Within r²SCAN, Al0.61Zr0.39O1.695 glass (remark: a learned potential made the glass) is found to have a static dielectric constant of 14.487. Ti0.55Ge0.45O2 glass was studied in r²SCAN (remark: a learned potential made the glass), where its static dielectric constant equals 16.051. Within r²SCAN, amorphous P10Se77S13 (remark: a learned potential made the glass) is found to have a static dielectric constant of 8.590. Within r²SCAN, amorphous Ti60Si20La14Hf6 oxide (remark: a learned potential made the glass) is found to have a static dielectric constant of 19.946. silicon aluminum oxynitride glass (Al/(Si+Al) = 0.22, N/(N+O) = 0.7) was studied in r²SCAN (remark: a learned potential made the glass), where its static dielectric constant equals 7.719. Within r²SCAN, amorphous Sn73Ge21Zr6 oxide (remark: a learned potential made the glass) is found to have a static dielectric constant of 12.794. Within r²SCAN, Si0.65P0.27Mg0.08O2.055 glass (remark: a learned potential made the glass) is found to have a static dielectric constant of 4.077. Sn–O glass (33.3 at.% Sn and 66.7 at.% O) was studied in r²SCAN (remark: a learned potential made the glass), where its static dielectric constant equals 14.85 and its electronic dielectric constant equals 4.44. Within r²SCAN, Ta0.54Si0.34Ti0.12O2.27 glass (remark: a learned potential made the glass) is found to have a static dielectric constant of 11.614. amorphous Sn56Al31Mg13 oxide was studied in r²SCAN (remark: a learned potential made the glass), where its static dielectric constant equals 12.409. Ge0.12Sb0.11Te0.5Se0.27 glass was studied in r²SCAN (remark: a learned potential made the glass), where its static dielectric constant equals 23.789. Within r²SCAN, amorphous B2O3–SiO2 (36.1 mol% B2O3, 63.9 mol% SiO2) (remark: a learned potential made the glass) is found to have a static dielectric constant of 3.524. Zn0.46Mg0.28Hf0.21In0.05O1.235 glass was studied in r²SCAN (remark: a learned potential made the glass), where its static dielectric constant equals 13.805. Within r²SCAN, Sn0.55Ge0.28Zn0.17O1.83 glass (remark: a learned potential made the glass) is found to have a static dielectric constant of 12.465. Within r²SCAN, amorphous Si65Zr19Mg16 oxynitride with 53% N (remark: a learned potential made the glass) is found to have a static dielectric constant of 11.154. aluminum boron oxynitride glass (B/(Al+B) = 0.38, N/(N+O) = 0.49) was studied in r²SCAN (remark: a learned potential made the glass), where its static dielectric constant equals 7.923. amorphous Al32Hf31Si26Sc11 oxide was studied in r²SCAN (remark: a learned potential made the glass), where its static dielectric constant equals 10.738. Within r²SCAN, Si-C-N-H glass (30 at.% C, 17 at.% N and 6 at.% H, balance Si, 2.497 g/cm3) (remark: a learned potential made the glass) is found to have a static dielectric constant of 10.150. Within r²SCAN, Ti0.67Nb0.17Ga0.09Zr0.07O2.04 glass (remark: a learned potential made the glass) is found to have a static dielectric constant of 27.181. In0.16Ge0.06As0.24Te0.54 glass was studied in r²SCAN (remark: a learned potential made the glass), where its static dielectric constant equals 21.777. amorphous Ta69Si31 oxide was studied in r²SCAN (remark: a learned potential made the glass), where its static dielectric constant equals 13.049. amorphous Si34N28C20H18 at 2.262 g/cm³ was studied in r²SCAN (remark: a learned potential made the glass), where its static dielectric constant equals 6.975. Within r²SCAN, amorphous Ge18In10S64Te8 (remark: a learned potential made the glass) is found to have a static dielectric constant of 10.543. Within r²SCAN, Ti–O glass (33.3 at.% Ti and 66.7 at.% O) (remark: a learned potential made the glass) is found to have a static dielectric constant of 33.00 and an electronic dielectric constant of 5.60. Si–B–C glass (21 at.% Si, 35 at.% B and 44 at.% C, 2.629 g/cm3) was studied in r²SCAN (remark: a learned potential made the glass), where its static dielectric constant equals 12.294. amorphous In77Sn17Ga6 oxide was studied in r²SCAN (remark: a learned potential made the glass), where its static dielectric constant equals 17.172. Within r²SCAN, Hf0.51Ti0.25Al0.24O1.88 glass (remark: a learned potential made the glass) is found to have a static dielectric constant of 17.978. Zr0.76Ta0.13Nb0.11O2.12 glass was studied in r²SCAN (remark: a learned potential made the glass), where its static dielectric constant equals 21.950. Within r²SCAN, Si0.39Se0.61 glass (remark: a learned potential made the glass) is found to have a static dielectric constant of 6.313. amorphous Al69La31 oxide was studied in r²SCAN (remark: a learned potential made the glass), where its static dielectric constant equals 13.887. Within r²SCAN, B0.4Si0.24Al0.23Ti0.13O1.685 glass (remark: a learned potential made the glass) is found to have a static dielectric constant of 5.783. Ge0.12As0.31Sb0.09Se0.48 glass was studied in r²SCAN (remark: a learned potential made the glass), where its static dielectric constant equals 12.113.